DFT results

| Crystal | Symmetry | Functional | Result |
|---|---|---|---|
| Ca4H14Mg3 | P-62m | hybrid DFT (HSE06) | calculated smallest valence-to-conduction band separation at the same k-point 4.29 eV; calculated band gap in the presence of spin-orbit coupling 4.21 eV |
| Al2CaGa4 | Cmcm | DFT (r2SCAN) | imaginary part of the interband dielectric function at 3 eV 23; imaginary part of the interband dielectric function at 5 eV 6.1 |
| Mo2NaO13P3 | P21/c | r2SCAN+U | 11 component of the elastic stiffness tensor in Voigt notation 219 GPa; 12 component of the elastic stiffness tensor in Voigt notation 7.7 GPa; 13 component of the elastic stiffness tensor in Voigt notation 25.7 GPa; 22 component of the elastic stiffness tensor in Voigt notation 100 GPa; 23 component of the elastic stiffness tensor in Voigt notation 44.5 GPa; 33 component of the elastic stiffness tensor in Voigt notation 76.2 GPa |
| Fe4GaNb | F-43m | DFT (r2SCAN) | color coordinate L* 80; CIELAB a* -3; CIE b* 3; chroma C* 4 |
| As4Ca2Cu3Pd | P-4m2 | DFT (r2SCAN) | Pd 4d electron count per atom (filled states) 9.4; band center ε_4d − E_F of occupied Pd states -3.26 eV; Cu 3d electron count per atom (filled states) 9.7; band center ε_3d − E_F of occupied Cu states -3.44 eV; As 4s electron count per atom (filled states) 1.8; band center ε_4s − E_F of occupied As states -11.37 eV |
| BeGeK2Se4 | I-4 | r2SCAN+rVV10 | electron band mass 2.30 m_e |
| MgSn3 | I4/mmm | DFT (r2SCAN) | nearest-neighbour bond length d(Mg–Sn) 3.22 Å; shortest Sn–Sn bond length 3.22 Å |
| CoNi2AuAl4 | R-3m | DFT (r2SCAN) | bare plasma frequency ω_pl 4.60 eV; RMS Fermi velocity 6.52 ×10⁵ m/s; ρλ 16.0 ×10⁻¹⁶ Ω m²; lowest Drude plasma frequency 2.71 eV; max. plasma freq. 5.30 eV; ρ × λ (best axis) 12.1 ×10⁻¹⁶ Ω m² |